Compound & Symmetry & System & Functional & Cell parameter a [Å] & Cell parameter along the c axis [Å] & Volumetric mass density [g/cm^3] & Mean distance to the closest neighbouring atom [Å] \\
\hline
Pt4Ni3Sn & #139 & ISPIN = 1 & DFT (PBEsol) & 3.886 & 14.66 & 16.12 & 2.629 \\